Q: What does PBE give for an In_Ta center in a sheet of tantalum disulfide (25% In substitution)?
A: The geometric thickness (center to center of the outermost atoms) is 2.961 Å, the average distance from the impurity site to the 6 nearest atoms is 2.602 Å and the change in the in-plane area per atom is 9.056 %.